{"compound": "HfZr", "space_group": "P-6m2", "system": "+3% biaxial strain in the (0001) plane", "method": "r²SCAN", "DOS within ~0.2 eV of E_F [states/eV per atom]": 0.735, "average Fermi velocity [10⁵ m/s]": 3.902}
{"compound": "TiSSe", "system": "two-dimensional crystal", "method": "GGA-PBEsol", "remark": "doubtful: the k-mesh, or the interpolation on it, may be too coarse", "average two-dimensional elastic modulus E_2D [N/m]": 60.47}
{"compound": "rhombohedral NbTaNa2O6", "space_group": "R3, #146", "system": "-1% (0001) biaxial strain", "method": "AM05", "remark": "doubtful", "reciprocal of the direction-averaged inverse hole effective mass [m0]": 4.351}
{"compound": "trigonal AlGaN2", "space_group": "P3m1, #156", "system": "-2% (0001) biaxial strain", "method": "PET-OMat-S (machine-learned potential)", "mean atomic volume [Å^3/atom]": 11}
{"compound": "Sn2SeS", "space_group": "Pmc21", "method": "rev-vdW-DF2", "mean atomic volume [Å^3/atom]": 26}
{"compound": "hexagonal Cu3Mn3AsP2", "space_group": "P-62m, #189", "method": "GGA-PBE", "remark": "not the ground state", "density [g/cc]": 6.848, "mean NN distance [angstrom]": 2.382, "a-axis length [angstrom]": 6.247, "lattice parameter c [angstrom]": 3.532, "mean distance between the copper site and the 12 closest atoms [angstrom]": 2.679}
{"compound": "orthorhombic SeBr", "space_group": "Aea2, #41", "system": "under 2 GPa", "method": "HSE06@PBE", "calculated bandgap energy [eV]": 1.4}
{"compound": "cubic CdRbF3", "space_group": "Pm-3m, #221", "system": "(110) biaxial strain, ε_∥ = -2.25%, ε_⊥ = 0", "method": "GGA-PBE", "strain energy [meV/atom]": 8.827, "direction-averaged in-plane stress σ_ip (positive for tension) [GPa]": -3.168}
{"compound": "HfTiO4", "space_group": "I-4m2", "method": "vdW-DF-cx", "lowest optical-branch frequency at the BZ center (negative for an imaginary mode) [cm^-1]": -117.5}
{"compound": "tetragonal TaTiBa2O6", "space_group": "P4/mmm, #123", "method": "AM05", "mean atomic volume [Å^3/atom]": 13}
{"compound": "monoclinic TaHfC2", "space_group": "P2/m, #10", "system": "lattice parameters set to TiTaC2 values", "method": "GGA-PBE", "mean NN distance [angstrom]": 2.190, "mean distance between the hafnium site and the 6 closest atoms [angstrom]": 2.224}
{"compound": "hexagonal GaInSe2", "space_group": "P6_3mc, #186", "method": "PBE+D3(BJ)", "lowest optical-branch frequency at the BZ center (negative for an imaginary mode) [cm^-1]": 17.74}
{"compound": "Ni3Si", "space_group": "Pm-3m", "method": "r²SCAN", "mean atomic volume [Å^3/atom]": 10}
{"compound": "Sr2ZrTiO6", "space_group": "I4/m", "method": "GGA-PBEsol", "total-energy difference E − E_Amm2 [meV/atom]": -30.40}
{"compound": "orthorhombic Al2Co", "space_group": "Cmmm, #65", "method": "SevenNet-0 (machine-learned potential)", "remark": "doubtful: it relaxed to a cell whose proportions differ from the given one's by over 8%", "Voigt–Reuss–Hill shear modulus [GPa]": 31.74, "Hill-averaged Young's modulus [GPa]": 88.74, "Poisson's ratio (Hill)": 0.398, "longitudinal sound velocity v_l (polycrystalline) [km/s]": 6.196, "transverse acoustic velocity v_T in polycrystalline form [km/s]": 2.550, "Θ_D (elastic) [K]": 367.2}
{"compound": "rhombohedral Ni3Ag2SbO8", "space_group": "R-3m, #166", "method": "DFT-LDA", "calculated bandgap energy [eV]": 0.0}